## zinc-blende indium(III) arsenide, cobalt incorporated on the indium sublattice, defect charge -1, spin magnetic moment 3 μB
DFT (r2SCAN) results
remark: the host's gap nearly or wholly closes in this functional
radial force constant kr between Co and each of its 4 nearest As neighbours: 4.4 eV/Å²